Q: What does binary-encounter-Bethe (BEB) theory on Hartree-Fock orbitals with an ωB97M-V threshold give for gaseous GeH (name: germylidyne radical) (remark: not checked against measurements)?
A: The total electron-impact ionization cross section Q$_{ion}$(50 eV) is 5.05 Å², the total electron-impact ionization cross section Q$_{ion}$(70 eV) is 4.77 Å², the total electron-impact ionization cross section Q$_{ion}$(100 eV) is 4.22 Å², the total electron-impact ionization cross section Q$_{ion}$(200 eV) is 2.94 Å², the total electron-impact ionization cross section Q$_{ion}$(500 eV) is 1.56 Å² and the total electron-impact ionization cross section Q$_{ion}$(1000 eV) is 0.907 Å².

Task: estimate the binary-encounter-Bethe (BEB) theory on Hartree-Fock orbitals with an ωB97M-V threshold result for gaseous ZrBr (name: zirconium monobromide) (remark: not checked against measurements; Hartree-Fock's electronic state may differ from DFT's; a ground state's spin is unsure).
Answer: total electron-impact ionization cross section Q$_{ion}$(50 eV) 10.5 Å², total electron-impact ionization cross section Q$_{ion}$(70 eV) 10.2 Å², total electron-impact ionization cross section Q$_{ion}$(100 eV) 9.39 Å², total electron-impact ionization cross section Q$_{ion}$(200 eV) 6.92 Å², total electron-impact ionization cross section Q$_{ion}$(500 eV) 3.86 Å² and total electron-impact ionization cross section Q$_{ion}$(1000 eV) 2.30 Å²

Task: estimate the binary-encounter-Bethe (BEB) theory on Hartree-Fock orbitals with an ωB97M-V threshold result for gaseous SiMe2(nBu) (name: butyldimethylsilicon) (remark: not checked against measurements).
Answer: total electron-impact ionization cross section Q$_{ion}$(50 eV) 19.2 Å², total electron-impact ionization cross section Q$_{ion}$(70 eV) 20.1 Å², total electron-impact ionization cross section Q$_{ion}$(100 eV) 19.4 Å², total electron-impact ionization cross section Q$_{ion}$(200 eV) 15.1 Å², total electron-impact ionization cross section Q$_{ion}$(500 eV) 8.69 Å² and total electron-impact ionization cross section Q$_{ion}$(1000 eV) 5.23 Å²

Task: estimate the binary-encounter-Bethe (BEB) theory on Hartree-Fock orbitals with an ωB97M-V threshold result for gaseous Ru(EtCp)(CO)2 (name: dicarbonyl(ethylcyclopentadienyl)ruthenium) (remark: not checked against measurements; Hartree-Fock's electronic state may differ from DFT's).
Answer: total electron-impact ionization cross section Q$_{ion}$(50 eV) 23.1 Å², total electron-impact ionization cross section Q$_{ion}$(70 eV) 25.1 Å², total electron-impact ionization cross section Q$_{ion}$(100 eV) 24.9 Å², total electron-impact ionization cross section Q$_{ion}$(200 eV) 20.4 Å², total electron-impact ionization cross section Q$_{ion}$(500 eV) 12.3 Å² and total electron-impact ionization cross section Q$_{ion}$(1000 eV) 7.54 Å²

Q: What does binary-encounter-Bethe (BEB) theory on Hartree-Fock orbitals with an ωB97M-V threshold give for gaseous RuCpMe (name: (cyclopentadienyl)(methyl)ruthenium) (remark: not checked against measurements; Hartree-Fock's electronic state may differ from DFT's)?
A: The total electron-impact ionization cross section Q$_{ion}$(50 eV) is 19.0 Å², the total electron-impact ionization cross section Q$_{ion}$(70 eV) is 20.0 Å², the total electron-impact ionization cross section Q$_{ion}$(100 eV) is 19.4 Å², the total electron-impact ionization cross section Q$_{ion}$(200 eV) is 15.5 Å², the total electron-impact ionization cross section Q$_{ion}$(500 eV) is 9.12 Å² and the total electron-impact ionization cross section Q$_{ion}$(1000 eV) is 5.54 Å².

Q: What does binary-encounter-Bethe (BEB) theory on Hartree-Fock orbitals with an ωB97M-V threshold give for gaseous ZnCp (name: (cyclopentadienyl)zinc) (remark: not checked against measurements)?
A: The total electron-impact ionization cross section Q$_{ion}$(50 eV) is 13.0 Å², the total electron-impact ionization cross section Q$_{ion}$(70 eV) is 13.7 Å², the total electron-impact ionization cross section Q$_{ion}$(100 eV) is 13.3 Å², the total electron-impact ionization cross section Q$_{ion}$(200 eV) is 10.8 Å², the total electron-impact ionization cross section Q$_{ion}$(500 eV) is 6.59 Å² and the total electron-impact ionization cross section Q$_{ion}$(1000 eV) is 4.11 Å².

Task: estimate the binary-encounter-Bethe (BEB) theory on Hartree-Fock orbitals with an ωB97M-V threshold result for gaseous Cu(acac)(OH2) (name: (acetylacetonato)(aqua)copper) (remark: not checked against measurements; its ionization threshold is unsure; Hartree-Fock's electronic state may differ from DFT's).
Answer: total electron-impact ionization cross section Q$_{ion}$(50 eV) 16.8 Å², total electron-impact ionization cross section Q$_{ion}$(70 eV) 18.7 Å², total electron-impact ionization cross section Q$_{ion}$(100 eV) 19.1 Å², total electron-impact ionization cross section Q$_{ion}$(200 eV) 16.5 Å², total electron-impact ionization cross section Q$_{ion}$(500 eV) 10.6 Å² and total electron-impact ionization cross section Q$_{ion}$(1000 eV) 6.71 Å²

Q: What does binary-encounter-Bethe (BEB) theory on Hartree-Fock orbitals with an ωB97M-V threshold give for gaseous Mo(iPrCp)2 (name: bis(isopropylcyclopentadienyl)molybdenum) (remark: not checked against measurements; Hartree-Fock's electronic state may differ from DFT's)?
A: The total electron-impact ionization cross section Q$_{ion}$(50 eV) is 40.5 Å², the total electron-impact ionization cross section Q$_{ion}$(70 eV) is 42.8 Å², the total electron-impact ionization cross section Q$_{ion}$(100 eV) is 41.5 Å², the total electron-impact ionization cross section Q$_{ion}$(200 eV) is 32.8 Å², the total electron-impact ionization cross section Q$_{ion}$(500 eV) is 19.2 Å² and the total electron-impact ionization cross section Q$_{ion}$(1000 eV) is 11.6 Å².

Task: estimate the binary-encounter-Bethe (BEB) theory on Hartree-Fock orbitals with an ωB97M-V threshold result for gaseous HfMe (name: methylhafnium) (remark: not checked against measurements; its ionization threshold is unsure; Hartree-Fock's electronic state may differ from DFT's).
Answer: total electron-impact ionization cross section Q$_{ion}$(50 eV) 9.62 Å², total electron-impact ionization cross section Q$_{ion}$(70 eV) 9.42 Å², total electron-impact ionization cross section Q$_{ion}$(100 eV) 8.66 Å², total electron-impact ionization cross section Q$_{ion}$(200 eV) 6.43 Å², total electron-impact ionization cross section Q$_{ion}$(500 eV) 3.62 Å² and total electron-impact ionization cross section Q$_{ion}$(1000 eV) 2.16 Å²

Task: estimate the binary-encounter-Bethe (BEB) theory on Hartree-Fock orbitals with an ωB97M-V threshold result for gaseous Si(NMe2)4 (name: tetrakis(dimethylamino)silane) (remark: not checked against measurements).
Answer: total electron-impact ionization cross section Q$_{ion}$(50 eV) 31.2 Å², total electron-impact ionization cross section Q$_{ion}$(70 eV) 33.4 Å², total electron-impact ionization cross section Q$_{ion}$(100 eV) 32.7 Å², total electron-impact ionization cross section Q$_{ion}$(200 eV) 26.1 Å², total electron-impact ionization cross section Q$_{ion}$(500 eV) 15.3 Å² and total electron-impact ionization cross section Q$_{ion}$(1000 eV) 9.30 Å²

Q: What does binary-encounter-Bethe (BEB) theory on Hartree-Fock orbitals with an ωB97M-V threshold give for gaseous Fe(CO)3(N2) (name: tricarbonyl(dinitrogen)iron) (remark: not checked against measurements; Hartree-Fock's electronic state may differ from DFT's)?
A: The total electron-impact ionization cross section Q$_{ion}$(50 eV) is 10.8 Å², the total electron-impact ionization cross section Q$_{ion}$(70 eV) is 12.4 Å², the total electron-impact ionization cross section Q$_{ion}$(100 eV) is 13.0 Å², the total electron-impact ionization cross section Q$_{ion}$(200 eV) is 11.6 Å², the total electron-impact ionization cross section Q$_{ion}$(500 eV) is 7.48 Å² and the total electron-impact ionization cross section Q$_{ion}$(1000 eV) is 4.74 Å².

Task: estimate the binary-encounter-Bethe (BEB) theory on Hartree-Fock orbitals with an ωB97M-V threshold result for gaseous Ni(C2Me2)(CO)2 (name: (2-butyne)dicarbonylnickel) (remark: not checked against measurements; its ionization threshold is unsure; Hartree-Fock's electronic state may differ from DFT's).
Answer: total electron-impact ionization cross section Q$_{ion}$(50 eV) 15.2 Å², total electron-impact ionization cross section Q$_{ion}$(70 eV) 16.9 Å², total electron-impact ionization cross section Q$_{ion}$(100 eV) 17.3 Å², total electron-impact ionization cross section Q$_{ion}$(200 eV) 14.9 Å², total electron-impact ionization cross section Q$_{ion}$(500 eV) 9.44 Å² and total electron-impact ionization cross section Q$_{ion}$(1000 eV) 5.94 Å²